Simulation summary

Compound  Symmetry  Method  Average La Bader charge [e]  Average Ga Bader charge [e]  Average Bi Bader charge [e]
La10Ga3Bi3  P-62m  r²SCAN  1.08  -1.75  -1.68